r2SCAN on HSE06 geometries run on 4H-SiC (space group P63mc), B on C's site next to O on C's site, 4H polytype, charge 0, spin 1/2, on the hexagonal site of C and the quasi-cubic site of C, about Cs symmetry, nucleus: Si with 4 C at 1.86 to 1.90 Å, 3.09 Å from the atom with the most spin, mean of 2 alike (remark: the isotropic part lacks core polarization) finished: isotropic ²⁹Si hyperfine coupling a = -29.6 MHz, axial ²⁹Si hyperfine coupling b (A∥ = a + 2b) = -1.21 MHz